Calculated properties

transition-state theory on rev-vdW-DF2//r²SCAN+rVV10 run on bare Mo(110), MoOCl4 adsorbed on a full inhibitor layer of bis(dimethylamino)dimethylsilane (bound by SiMe2(NMe2)2 → SiC6H17N2* + ½ H2; 2.0 per nm²), 1.54 nm² cell, gas at 10 Pa (remark: not checked against measurements; the adsorbed precursor is ionized, so this holds only at about one per cell; with estimated vibrations) finished: log10 of the equilibrium fractional coverage of the molecular (non-dissociated) precursor state at 400 °C, ignoring its reactions = 0.0
transition-state theory on optB88-vdW//r²SCAN+rVV10 run on Ru(0001) (clean surface), MoCl5 adsorbed, surface cell area 1.01 nm², p = 10 Pa (remark: not checked against measurements) finished: log10 of the equilibrium fractional coverage of the molecular (non-dissociated) precursor state at 250 °C, ignoring its reactions = 0.0
transition-state theory on optB88-vdW//r²SCAN+rVV10 run on a-InGaZnO4 (6.9 OH/nm²), tricarbonyl(trimethylenemethane)ruthenium adsorbed on a full inhibitor layer of (dimethylamino)trimethylsilane (bound by SiMe3(NMe2) + H* → SiC3H9* + C2H7N; 3.4 per nm²), less one molecule per cell,, surface cell area 1.16 nm², p = 10 Pa (remark: not checked against measurements; one patch of a glass that a learned potential made; the slab has a lower form; with estimated vibrations) finished: log10 of the equilibrium fractional coverage of the molecular (non-dissociated) precursor state at 250 °C, ignoring its reactions = -7.2
transition-state theory on ωB97M-V//r²SCAN+rVV10 run on amorphous Si3N4 with 4.3 NH2 and 4.3 NH per nm², GeCl4 adsorbed, 1.16 nm² cell, gas at 10 Pa (remark: not checked against measurements; includes a surface proton's move; one patch of a glass that a learned potential made; the slab has a lower form) finished: log10 of the equilibrium fractional coverage of the molecular (non-dissociated) precursor state at 250 °C, ignoring its reactions = -3.3
transition-state theory on r²SCAN+rVV10 run on hydroxylated m-ZrO2(-111), bridging OH coverage 4.5 nm⁻², tricarbonyl(trimethylenemethane)ruthenium adsorbed on a full inhibitor layer of bis(dimethylamino)dimethylsilane (bound by SiMe2(NMe2)2 + H* → SiC4H12N* + C2H7N; 2.3 per nm²), surface cell area 1.33 nm², p = 10 Pa (remark: not checked against measurements; the reference layer relaxed to a lower form; with estimated vibrations) finished: log10 of the equilibrium fractional coverage of the molecular (non-dissociated) precursor state at 250 °C, ignoring its reactions = -10.7
transition-state theory on ωB97M-V//r²SCAN+rVV10 run on a-HfO2 (6.7 OH/nm²), tetrakis(tert-butoxo)hafnium adsorbed on a full inhibitor layer of bis(dimethylamino)dimethylsilane (bound by SiMe2(NMe2)2 + H* → SiC4H12N* + C2H7N; 1.7 per nm²), less one molecule per cell,, surface cell area 1.19 nm², p = 10 Pa (remark: not checked against measurements; crowded by its periodic images; one patch of a glass that a learned potential made; with estimated vibrations) finished: log10 of the equilibrium fractional coverage of the molecular (non-dissociated) precursor state at 250 °C, ignoring its reactions = -2.2
transition-state theory on r²SCAN+rVV10 run on a-SiO2 (4.1 OH/nm²), TiI4 adsorbed, surface cell area 1.45 nm², p = 10 Pa (remark: not checked against measurements; one patch of a glass that a learned potential made; the slab has a lower form) finished: log10 of the equilibrium fractional coverage of the molecular (non-dissociated) precursor state at 250 °C, ignoring its reactions = -7.6
transition-state theory on optB88-vdW//r²SCAN+rVV10 run on a-Al2O3 (7.2 OH/nm²), bis(cyclopentadienyl)dihydridomolybdenum adsorbed on a full inhibitor layer of (dimethylamino)trimethylsilane (bound by SiMe3(NMe2) + H* → SiC3H9* + C2H7N; 2.7 per nm²), less one molecule per cell,, surface cell area 1.11 nm², p = 10 Pa (remark: not checked against measurements; one patch of a glass that a learned potential made; the slab has a lower form; with estimated vibrations) finished: log10 of the equilibrium fractional coverage of the molecular (non-dissociated) precursor state at 250 °C, ignoring its reactions = -3.5